gaseous CoCl2(OMe2)⁻, triplet, in loosely held pieces, anion of: dichloro(dimethyl ether)cobalt | ωB97X-D3(BJ) | E_ZPE: 2.262 eV
polar orthorhombic ZrO₂ (space group 29) with cation-site Sr at 3.12% and compensating O vacancies on 1.56% of the O sublattice, (111) film, +1% biaxial strain, Zr₃₁SrO₆₃ SQS cell, homogeneous polarization switching via the tetragonal phase | r2SCAN meta-GGA (remark: not checked against measurements) | transition-state energy for polarization switching, relative to the initial polar state: 28.5 meV per formula unit | reaction energy of polarization switching, E_final − E_initial, without dopant rearrangement: 19.3 meV per formula unit | Ps = ΔP/2 along the c axis: 43.7 μC cm⁻²
gaseous tris(methylcyclopentadienyl)scandium (Sc(MeCp)3), C atom (bonded to H, 2 C and Sc; C-C 1.41 Å, C-Sc 2.67 Å; one of 6 alike), molecule in isolation | r²SCAN+rVV10 | interatomic distance between bonded C and H atoms: 1.08 Å
Al₈Mo₃ [C2/m, monoclinic], V_Al–V_Mo complex, β = 101° | RPBE (remark: the same calculation in r2SCAN missed its lab check on diffusion in compounds; uses lower magnetic states in which it wasn't relaxed) | effective energy of formation of the defect at 300 °C, stoichiometric crystal: 2.81 eV
gaseous La(OH), name: hydroxolanthanum | ωB97M-V//ωB97X-D3(BJ) | La 5d character of the added electron's orbital in the geometry-optimised anion: 91 % | excess-electron orbital weight outside the occupied free-atom shells (relaxed anion): 6 % | root-mean-square radius of the excess electron's orbital at the optimized anion geometry: 2.0 Å
AlMe2Cl adsorbed on α-cristobalite SiO2(101) with 2.4 OSiMe3 and 2.4 OH per nm², coverage 0.61 per nm², intact | r²SCAN+rVV10 (remark: distant slab atoms move, so it may depend on the cell's size; one of several forms of this termination) | net Bader charge of the adsorbate: 0.05 e | adsorption-induced vacuum level shift: 0.33 eV
bare W(110) slab, reaction MoO2Cl2 → MoO2Cl* + Cl* at a full inhibitor layer of butanal (bound by butanal → C4H7O* + ½ H2; 4.0 per nm²), less one molecule per cell,, 1.48 nm² surface unit cell | r²SCAN+rVV10 (remark: not checked against measurements; an unconfirmed saddle) | apparent barrier (transition state vs. separated reactants): -4.22 eV | activation energy from the adsorbed state: 0.03 eV
Pb2ZrTiO6 [R3m], interstitial Ru | G₀W₀@r²SCAN + r²SCAN relaxation energies (remark: a lower state may be missing; less sure for a partly filled d or f shell; the host's gap is unsure; not converged with the cell's size; not checked against measurements) | double donor level (2+/1+) above Ev: 2.34 eV | donor level (1+/0) above Ev: 2.67 eV
amorphous Ga-Zn mixed oxide with a molar Ga-to-Zn ratio of 1:2, O atom (bonded to 3 Zn; 2.76 Å from the defect) at an O vacancy holding two H (charge 0; as two H on metals; the missing O was bonded to 1 Ga and 3 Zn; nearest metals Zn at 1.6 Å, Ga at 1.9 Å, Zn at 1.9 Å, Zn at 3.0 Å and Zn at 3.2 Å) | HSE06 on r²SCAN geometries (remark: such values missed their lab check; a learned potential made the glass) | C_Q (e²qQ/h) of ¹⁷O: 5.00 MHz
Si-terminated MoSi₂(10-11) slab (hexagonal bulk structure) with C₂H₂ adsorbed | RPBE//rev-vdW-DF2 (remark: the same calculation in rev-vdW-DF2 missed its lab check on binding energies) | ΔG_ads (harmonic approximation, 200 °C, 10 Pa): -0.75 eV | ΔG_ads (harmonic approximation, 300 °C, 10 Pa): -0.48 eV | ΔG_ads (harmonic approximation, 400 °C, 10 Pa): -0.22 eV
(Be, Ta) co-doped rutile TiO₂ with 1 Be and 2 Ta on Ti sites in 8 formula units, lowest-energy config. found, zero-stress cell, s.g. Cm, ideal-rutile axes a ≤ b, monodomain, const. strain, 0 K | r²SCAN+rVV10 with PBEsol's Born charges and ε∞ (remark: this method missed its lab check; the rutile cell is partly reconstructed; the cell is polar, so this may be a frozen ferroelectric's response; undoped rutile TiO2 comes out much too soft) | lowest principal static dielectric constant: 53.1 | intermediate principal component of the diagonalized static dielectric tensor: 54.5 | static relative permittivity εr (maximum principal value): 103
2H-MoS₂, Mo-site Sn | r²SCAN+rVV10 with HSE06 band edges (remark: such peaks were too low in GaN) | emission peak energy for radiative hole capture in charge state -2: 0.92 eV
one Ru atom on free-standing pristine graphene sheet under 2% biaxial tension | rev-vdW-DF2 on r²SCAN+rVV10 geometries (remark: the same calculation in r2SCAN+rVV10 missed its lab check; the saddle is unconfirmed) | saddle-point energy for permeation relative to the free atom: 4.93 eV
NaTaO₃ perovskite, (001) film, -1% biaxial epitaxial strain, Pnma | HSE06 on r²SCAN+rVV10 geometries (remark: not checked against measurements) | calculated band-gap energy: 4.2 eV
gaseous BMe(OMe), name: methoxo(methyl)boron | ωB97M-V//ωB97X-D3(BJ) (remark: not checked against measurements) | ionisation energy (vertical): 7.24 eV | adiabatic ionisation energy: 5.57 eV | adiabatic electron affinity Eea: 0.20 eV | vertical electron detachment energy of the anion: 0.44 eV
OH adsorbed on Ni/Si-terminated NiSi(111), 1.16 nm² surface supercell | rev-vdW-DF2 (remark: not checked against measurements) | ΔEf per adsorbate at 0.9 nm^-2 vs. H₂O(g) and H₂(g), mean: -1.39 eV | ΔEf per adsorbate at 3.5 nm^-2 vs. H₂O(g) and H₂(g), mean: -1.34 eV | ΔEf per adsorbate at 5.2 nm^-2 vs. H₂O(g) and H₂(g), mean: -1.27 eV | ΔEf per adsorbate at 6.9 nm^-2 vs. H₂O(g) and H₂(g), mean: -1.21 eV | ΔEf per adsorbate at 8.6 nm^-2 vs. H₂O(g) and H₂(g), mean: -1.13 eV | ΔEf per adsorbate at 10.4 nm^-2 vs. H₂O(g) and H₂(g), mean: -1.03 eV